Calculated properties

Task: estimate the PBEsol+DMFT result for a free-standing 2D crystal of CoO$_{2}$ (R$\bar{3}$m) (1-layer slab).
Answer: largest lasting moment of a d shell in the paramagnet 0.694 μB, largest instantaneous moment of a d shell 1.560 μB and mass enhancement of the quasiparticles 1.982

Q: What does SG4 give for arsenic at the phosphorus position in Ni$_{8}$In$_{2}$P (P4/mmm) (1/4 substitution)?
A: The density of states within about 0.4 eV of the Fermi level is 0.880 states/eV per atom.

Q: What does r2SCAN give for HfZrCS (R3m)?
A: The density of states within about 0.2 eV of the Fermi level is 0.095 states/eV per atom.

Task: estimate the r2SCAN result for CsRbIn$_{2}$O$_{2}$ (Cm).
Answer: lattice constant a 14.13 Å, lattice constant b 3.592 Å and lattice constant c 6.562 Å

Task: estimate the AM05 result for Zr4Ta2Si3C2 (C2).
Answer: computed band gap 0.00 eV

Q: What does PBEsol give for La$_{2}$InGaO$_{6}$ (P2$_{1}$/c)?
A: The electron effective mass is 0.51 electron masses.

Q: What does PBEsol give for In$_{7}$As$_{4}$Sb$_{3}$ (R3)?
A: The shear modulus (Hill average) is 23.25 GPa, the Young's modulus (Hill average) is 60.29 GPa, the elastic constant C11 is 85.20 GPa, the elastic constant C12 is 34.09 GPa and the elastic constant C13 is 28.88 GPa.

Q: What does r2SCAN+SOC give for TaPtSi (P2$_{1}$/m)?
A: The density of states within about 0.4 eV of the Fermi level is 0.304 states/eV per atom.

Q: What does DD-RSH-CAM give for Ag$_{2}$BiInS$_{4}$ (Pmn2$_{1}$)?
A: The computed widest gap near the Fermi level is 2.084 eV and the computed gap between filled and empty levels is 2.084 eV.

Q: What does r2SCAN give for the (110) surface of TiTaWRu (P4mm) (8.9 Å film)?
A: The work function is 4.62 eV.

Q: What does r2SCAN give for a neutral selenium vacancy (next to 2 Cu) in a sheet of Cu$_{2}$Sb$_{2}$Se$_{5}$ (supercell size: 36 atoms, reference: pure elements)?
A: The formation energy is 0.42 eV.

Task: estimate the PET-OMat-S (machine-learned potential) result for a neutral nickel vacancy in Pd$_{3}$NiSi$_{4}$ (Pm) (supercell size: 32 atoms, reference: pure elements).
Answer: formation energy 1.71 eV

Task: estimate the PBEsol+D3(BJ) result for Ag$_{2}$In$_{2}$Sn (P4/mbm) (remark: doubtful: it includes the strain energy of another functional's geometry).
Answer: formation energy 0.05 eV per atom

Task: estimate the r2SCAN result for the (110) Pd$_{4}$AgO$_{8}$ surface (C2/m) (d$_{slab}$ = 5.2 Å).
Answer: surface energy 1.09 J/m²

Q: What does PET-OMat-S (machine-learned potential) give for Zr$_{4}$Co$_{3}$NiSi$_{4}$ (Pm)?
A: The transverse speed of sound in a polycrystal is 3.635 km/s and the elastic Debye temperature is 489.3 K.

Task: estimate the LDA (VWN) result for a slab model of the (110) surface of Cu$_{8}$Sb (about 11 Å thick, with gold in place of the outermost copper) (remark: doubtful).
Answer: density of states within about 0.2 eV of the Fermi level 0.331 states/eV per atom